Calculated properties

Formula	Space group	Method	Effective mass of electrons [m0]
SnSc₂ZnO₆	R3	r2SCAN	0.45